First-principles data

## V(110)
PBEsol results
ε_d (surface-layer V, E_F = 0): 0.76 eV